According to ωB97M-V/SMD//B3LYP-D4, Si–Ge bond cleavage in SiF3-Ge(SiH3)3 (a cluster model of SiGe) by F⁻ in aqueous solution (1 M etchant, 3 more waters treated explicitly, associative channel) (remark: this method missed its lab check; no saddle was found, so a constrained structure stands in for it) has a first transition-state free energy referenced to the reactants at infinite separation (silicon–fluorine bond formation, 25 °C) of 26.3 kJ mol⁻¹. At the r²SCAN-D4/SMD//B3LYP-D4 level, the HF-assisted oxidation by H2O2 in water of the Si-Ge bond in a SiH3-GeH3 cluster representing SiGe (3 additional explicit water molecules, 1 M preassociated etchant, stepwise oxidation) (remark: this method missed its lab check; in ωB97M-V/SMD it lies below a neighboring minimum, so is no barrier from that side) shows a Gibbs free energy of the first transition state (Si-O bond formation and 4 H transfers) relative to the separated reactants at 25 °C of 82.6 kJ mol⁻¹.